GGA-PBEsol gives orthorhombic MgHf2Nb in Pmm2 a DOS within ~0.2 eV of EF of 1.034 states/eV per atom and a ⟨vF⟩ of 2.151 10⁵ m/s.
PBE+D3(BJ)-ATM gives rock-salt TiN in Fm-3m (+2% uniaxial strain along [001]) (remark: without LO-TO splitting) a highest Γ-point phonon frequency of 537 cm⁻¹.
GGA-PBE gives rhombohedral TaWMo3Cu in R3m a DOS within ~0.2 eV of EF of 0.702 states/eV per atom.
r²SCAN gives hexagonal tantalum nitride in P-62m ((10-10)-plane biaxial strain: +0.75%) a cell parameter along the c axis of 2.935 Å, a density ρ of 14.04 g/cm^3, a mean distance to the closest neighbouring atom of 2.087 Å, a smallest first-neighbour distance of tantalum of 2.042 Å, a d_max from Ta to its first coordination shell of 2.181 Å and a strain perpendicular to the (10-10) plane of -0.505 %. Experiment gives unstrained TaN (ε, hexagonal, P-62m) a = 5.191, c = 2.906 Å and a density of 13800 kg/m³.
rev-vdW-DF2 predicts that GaGe2SbSe5 in P3m1 has a formation energy from the elements of -0.3 eV/atom.
PET-MAD-S 1.6+D3(BJ) (machine-learned potential) predicts that rhombohedral LuAl3O6 in R3 (uniaxially strained by -1.6% along [1-100]) has a cell volume per atom of 9 A^3/atom.
MACE-MPA-0+D3(BJ) (machine-learned potential) gives trigonal GaYO3 in P3m1 an elastic stiffness coefficient c44 of 63.59 GPa, a Poisson's ratio (Voigt–Reuss–Hill average) of 0.341, a longitudinal wave velocity of the polycrystalline aggregate of 5.106 km s⁻¹, a transverse acoustic velocity vT in polycrystalline form of 2.508 km s⁻¹ and a θD^el of 360.8 K.
GGA-PBEsol gives orthorhombic AuPb4 in Ccce (+3.6% [100]/[001] shear strain) a DOS within ~0.2 eV of EF of 0.498 states/eV per atom and a shear stress τ of 0.531 GPa.